Simulation summary

Sr10CuRu4O20 in No. 87 by r²SCAN => hole mass (in the ab plane) 6.0 m_e, hole mass (along c) 34 m_e
manganese selenate in No. 31 by r²SCAN+U => hole mass (along a) 4.9 m_e, hole mass (along c) 12 m_e, hole mass (along b) 32 m_e
RbK2Bi in No. 187 by r²SCAN+rVV10 => hole mass (in the ab plane) 6.0 m_e, hole mass (along c) 2.5 m_e
Li2PbGeSe4 in Cm by r²SCAN => hole mass (along b) 0.57 m_e, hole mass (at 9° from the normal to the ab plane) 0.63 m_e, hole mass (at 9° from a) 1.3 m_e
Gd5Ru2O12 in No. 12 by r²SCAN => hole mass (along c) 2.5 m_e, hole mass (along b) 2.6 m_e
Rb2K3RuO6 in C2/m by r²SCAN => hole mass (along b) 7.7 m_e, hole mass (at 15° from the normal to the bc plane) 7.9 m_e, hole mass (at 15° from c) 36 m_e
NaBaSeF in No. 129 by r²SCAN+rVV10 => hole mass (in the ab plane) 1.1 m_e, hole mass (along c) 42 m_e
Rb3NaV2O7 in No. 12 by r²SCAN => hole mass (along [10−1]) 3.3 m_e, hole mass (along b) 5.7 m_e, hole mass (at 21° from [101]) 22 m_e